Calculated properties

We ran RPBE//r2SCAN+rVV10 on the etch step (*O)3Si(CH3) + HF(g) + H2O(g) → (*O)3SiF + CH4(g) + H2O(g) (HF replacing CH3, with H2O as the proton's relay) on α-cristobalite SiO2(101) with 4.9 single silanols per nm² (1.63 nm² cell) (remark: r2SCAN+rVV10 missed its lab check on barriers; a higher saddle may lie on the way; a lower path may exist; other bonds change too) and found that its barrier height ΔE‡ above the adsorbed pre-reaction complex is 2.47 eV, its E(TS) − E(separated reactants) is 1.70 eV and its reverse barrier height measured from the adsorbed product state is 3.14 eV.